First-principles data

ZnInAsTe (R3m), temperature: 300 / r2SCAN+rVV10 / r2SCAN-BTE phonon thermal conductivity at 300 K, maximised over all directions 13.15 W/(m K) / directionally averaged lattice thermal conductivity κl at 300 K for a monoisotopic composition (Peierls–Boltzmann equation, r2SCAN) 12.60 W/(m K) / four-phonon scattering fraction for heat-carrying modes at 300 K from the Boltzmann transport equation with r2SCAN 16.0 % / phonon mean free path at which the normalized cumulative κL reaches 0.5 (BTE with r2SCAN, T = 300 K) 197.7 nm / lattice thermal conductivity κa at 300 K from r2SCAN BTE calculations 13.15 W/(m K) / r2SCAN lattice thermal conductivity κL in the b direction at 300 K from the phonon Boltzmann equation 13.15 W/(m K)
Mg5Sn3(CN2)2N6 (R-3m), temperature: 300 / DFT (r2SCAN) / r2SCAN-BTE phonon thermal conductivity at 300 K, maximised over all directions 13.54 W/(m K) / directionally averaged lattice thermal conductivity κl at 300 K for a monoisotopic composition (Peierls–Boltzmann equation, r2SCAN) 11.33 W/(m K) / four-phonon scattering fraction for heat-carrying modes at 300 K from the Boltzmann transport equation with r2SCAN 8.1 % / phonon mean free path at which the normalized cumulative κL reaches 0.5 (BTE with r2SCAN, T = 300 K) 20.6 nm / lattice thermal conductivity κa at 300 K from r2SCAN BTE calculations 13.54 W/(m K) / r2SCAN lattice thermal conductivity κL in the b direction at 300 K from the phonon Boltzmann equation 13.54 W/(m K)